Simulation summary

Q: What does r²SCAN shifted to the HSE06 gap give for cubic ZnMg3S4 in P-43m?
A: The onset of direct absorption at 10 per μm is 5.06 eV, the direct absorption at 589 nm is 0.00 per μm and the efficiency of an ideal solar cell 0.5 μm thick by direct absorption is 0.0 %.

Task: estimate the r²SCAN+U shifted to the HSE06 gap result for cubic FeLaF6 in Fm-3m.
Answer: onset of direct absorption at 10 per μm 6.55 eV, direct absorption at 589 nm 0.00 per μm and efficiency of an ideal solar cell 0.5 μm thick by direct absorption 0.0 %

Task: estimate the r²SCAN+rVV10 shifted to the HSE06 gap result for cubic YTlFr2Br6 in Fm-3m.
Answer: onset of direct absorption at 10 per μm 5.38 eV, direct absorption at 589 nm 0.00 per μm and efficiency of an ideal solar cell 0.5 μm thick by direct absorption 0.0 %

Task: estimate the r²SCAN+rVV10 shifted to the HSE06 gap result for cubic CaCs2GeCl6 in Fm-3m.
Answer: onset of direct absorption at 10 per μm 4.92 eV, direct absorption at 589 nm 0.00 per μm and efficiency of an ideal solar cell 0.5 μm thick by direct absorption 0.0 %

Q: What does r²SCAN shifted to the HSE06 gap give for holmium stannate pyrochlore?
A: The onset of direct absorption at 10 per μm is 5.75 eV, the direct absorption at 589 nm is 0.00 per μm and the efficiency of an ideal solar cell 0.5 μm thick by direct absorption is 0.0 %.

Task: estimate the r²SCAN shifted to the HSE06 gap result for cubic K4CaC3N6 in Im-3m.
Answer: onset of direct absorption at 10 per μm 5.34 eV, direct absorption at 589 nm 0.00 per μm and efficiency of an ideal solar cell 0.5 μm thick by direct absorption 0.0 %

Q: What does r²SCAN+U shifted to the HSE06 gap give for cubic U3Ba4LiO12 in Im-3m?
A: The onset of direct absorption at 10 per μm is 5.77 eV, the direct absorption at 589 nm is 0.00 per μm and the efficiency of an ideal solar cell 0.5 μm thick by direct absorption is 0.0 %.

Q: What does r²SCAN+rVV10 shifted to the HSE06 gap give for tetragonal PdRb2I2Br4 in I4/mmm?
A: The onset of direct absorption at 10 per μm is 1.52 eV and the efficiency of an ideal solar cell 0.5 μm thick by direct absorption is 21.7 %.

Task: estimate the r²SCAN+rVV10 shifted to the HSE06 gap result for cubic NbNa3Se4 in P-43m.
Answer: onset of direct absorption at 10 per μm 3.45 eV, direct absorption at 589 nm 0.00 per μm and efficiency of an ideal solar cell 0.5 μm thick by direct absorption 1.4 %

Q: What does r²SCAN shifted to the HSE06 gap give for cubic SnCa6O8 in Fm-3m?
A: The onset of direct absorption at 10 per μm is 6.17 eV, the direct absorption at 589 nm is 0.00 per μm and the efficiency of an ideal solar cell 0.5 μm thick by direct absorption is 0.0 %.

Task: estimate the r²SCAN shifted to the HSE06 gap result for orthorhombic IrCa2SrO5 in Immm.
Answer: onset of direct absorption at 10 per μm 1.08 eV and efficiency of an ideal solar cell 0.5 μm thick by direct absorption 24.2 %

Q: What does r²SCAN shifted to the HSE06 gap give for cubic sodium thioarsenite in P2_13?
A: The onset of direct absorption at 10 per μm is 3.53 eV, the direct absorption at 589 nm is 0.00 per μm and the efficiency of an ideal solar cell 0.5 μm thick by direct absorption is 1.1 %.

Q: What does r²SCAN+rVV10 shifted to the HSE06 gap give for zinc-blende manganese telluride?
A: The onset of direct absorption at 10 per μm is 3.29 eV, the direct absorption at 589 nm is 0.00 per μm and the efficiency of an ideal solar cell 0.5 μm thick by direct absorption is 3.6 %.

Q: What does r²SCAN+rVV10 shifted to the HSE06 gap give for vacancy-ordered double perovskite cesium hexachlorostannate?
A: The onset of direct absorption at 10 per μm is 5.07 eV, the direct absorption at 589 nm is 0.00 per μm and the efficiency of an ideal solar cell 0.5 μm thick by direct absorption is 0.0 %.

Q: What does r²SCAN shifted to the HSE06 gap give for cubic WLaRaKO6 in F-43m?
A: The onset of direct absorption at 10 per μm is 4.84 eV, the direct absorption at 589 nm is 0.00 per μm and the efficiency of an ideal solar cell 0.5 μm thick by direct absorption is 0.0 %.

Q: What does r²SCAN+U shifted to the HSE06 gap give for cubic AlFeCa3Si3O12 in Ia-3?
A: The onset of direct absorption at 10 per μm is 4.65 eV, the direct absorption at 589 nm is 0.00 per μm and the efficiency of an ideal solar cell 0.5 μm thick by direct absorption is 0.0 %.

Q: What does r²SCAN shifted to the HSE06 gap give for Ca4Mg4Ru3H22 in P-43m?
A: The onset of direct absorption at 10 per μm is 5.18 eV, the direct absorption at 589 nm is 0.00 per μm and the efficiency of an ideal solar cell 0.5 μm thick by direct absorption is 0.0 %.

Q: What does r²SCAN shifted to the HSE06 gap give for monoclinic TiNp2Na3S6 in C2/m?
A: The onset of direct absorption at 10 per μm is 1.30 eV and the efficiency of an ideal solar cell 0.5 μm thick by direct absorption is 22.9 %.

Task: estimate the r²SCAN shifted to the HSE06 gap with spin–orbit coupling result for cubic Bi3TlF10 in Fm-3m.
Answer: onset of direct absorption at 10 per μm 5.00 eV, direct absorption at 589 nm 0.00 per μm and efficiency of an ideal solar cell 0.5 μm thick by direct absorption 0.0 %

Q: What does r²SCAN shifted to the HSE06 gap give for cubic CdMg3S4 in P-43m?
A: The onset of direct absorption at 10 per μm is 4.67 eV, the direct absorption at 589 nm is 0.00 per μm and the efficiency of an ideal solar cell 0.5 μm thick by direct absorption is 0.3 %.

Q: What does r²SCAN+rVV10 shifted to the HSE06 gap give for KBr in Pm-3m?
A: The onset of direct absorption at 10 per μm is 6.34 eV, the direct absorption at 589 nm is 0.00 per μm and the efficiency of an ideal solar cell 0.5 μm thick by direct absorption is 0.0 %.

Q: What does r²SCAN shifted to the HSE06 gap with spin–orbit coupling give for cubic U3CaTl4O12 in Im-3m?
A: The onset of direct absorption at 10 per μm is 3.73 eV, the direct absorption at 589 nm is 0.00 per μm and the efficiency of an ideal solar cell 0.5 μm thick by direct absorption is 2.7 %.

Task: estimate the r²SCAN+rVV10 shifted to the HSE06 gap result for Cs2KDyCl6 in Fm-3m.
Answer: onset of direct absorption at 10 per μm 6.92 eV, direct absorption at 589 nm 0.00 per μm and efficiency of an ideal solar cell 0.5 μm thick by direct absorption 0.0 %

Task: estimate the r²SCAN shifted to the HSE06 gap result for tetragonal OsNa4O5 in I4.
Answer: onset of direct absorption at 10 per μm 1.76 eV and efficiency of an ideal solar cell 0.5 μm thick by direct absorption 21.2 %

Q: What does r²SCAN+rVV10 shifted to the HSE06 gap give for cubic CaK6I8 in Fm-3m?
A: The onset of direct absorption at 10 per μm is 5.68 eV, the direct absorption at 589 nm is 0.00 per μm and the efficiency of an ideal solar cell 0.5 μm thick by direct absorption is 0.0 %.

Q: What does r²SCAN shifted to the HSE06 gap give for cubic ScLi4F7 in F-43m?
A: The onset of direct absorption at 10 per μm is 9.69 eV, the direct absorption at 589 nm is 0.00 per μm and the efficiency of an ideal solar cell 0.5 μm thick by direct absorption is 0.0 %.

Q: What does r²SCAN+U shifted to the HSE06 gap give for orthorhombic ilvaite (CaFe3Si2O9H)?
A: The onset of direct absorption at 10 per μm is 1.65 eV and the efficiency of an ideal solar cell 0.5 μm thick by direct absorption is 18.0 %.

Q: What does r²SCAN+rVV10 shifted to the HSE06 gap give for Cs2KCmCl6 in Fm-3m?
A: The onset of direct absorption at 10 per μm is 6.43 eV, the direct absorption at 589 nm is 0.00 per μm and the efficiency of an ideal solar cell 0.5 μm thick by direct absorption is 0.0 %.

Task: estimate the r²SCAN shifted to the HSE06 gap result for monoclinic Sr2IO5 in C2.
Answer: onset of direct absorption at 10 per μm 1.94 eV and efficiency of an ideal solar cell 0.5 μm thick by direct absorption 6.5 %

Task: estimate the r²SCAN+U shifted to the HSE06 gap result for cubic UGdBa2O6 in Fm-3m.
Answer: onset of direct absorption at 10 per μm 5.70 eV, direct absorption at 589 nm 0.00 per μm and efficiency of an ideal solar cell 0.5 μm thick by direct absorption 0.0 %

Task: estimate the r²SCAN shifted to the HSE06 gap result for cubic CoSrNaH6 in F-43m.
Answer: onset of direct absorption at 10 per μm 6.12 eV, direct absorption at 589 nm 0.00 per μm and efficiency of an ideal solar cell 0.5 μm thick by direct absorption 0.0 %

Task: estimate the r²SCAN+rVV10 shifted to the HSE06 gap result for cubic CdNa6I8 in Fm-3m.
Answer: onset of direct absorption at 10 per μm 4.69 eV, direct absorption at 589 nm 0.00 per μm and efficiency of an ideal solar cell 0.5 μm thick by direct absorption 0.9 %